According to AM05, ordered Ta1.5Nb1.5Ga (#25) has a density of electronic states g(E) within roughly 0.2 eV on either side of the Fermi level of 1.337 states/eV per atom.
According to r2SCAN, Mo7Ti (#12) has a volume of 15.7 Å3/atom.